According to WC, AgO4Re (I41/a, No. 88) (ε_biax = +3.6% in the (100) plane) has an energy relative to the unstrained cell of 7.372 meV/atom and a mean in-plane stress, positive in tension of 2.144 GPa.